Calculated properties

DFT-r2SCAN predicts that Sb(Ga) in cubic GaAs (in the q = +2 charge state) has a shortest Sb–As distance around Sb (×4) of 2.62 Å and a harmonic antimony–arsenic stretch constant for the 4 closest arsenic atoms of 6.1 eV/Å².